Calculated properties

crystal; space group; functional; remark; E_form [eV atom⁻¹]
rhombohedral ScGeSbS₄; R3m; MS2; doubtful: it includes the strain energy of another functional's geometry; -0.82
tetragonal Cr₂SrC₂; I4/mmm; optB88-vdW; -; -0.11
monoclinic MoW₂S₅Te; Cm; HSE06+D3(BJ); doubtful: it includes the strain energy of another functional's geometry; -0.85
orthorhombic AgRhMoW; Pmmm; LDA; -; 0.28
HPbSeBr; C2/m; r2SCAN+rVV10; -; -0.62
FrAgF5; C2/m; r2SCAN+D3(BJ); -; -1.68
cubic InCdSc₂; Fm3̄m; r2SCAN+SOC; -; -0.47
cubic CaSr₃SO₃; Pm3̄m; rSCAN; -; -2.60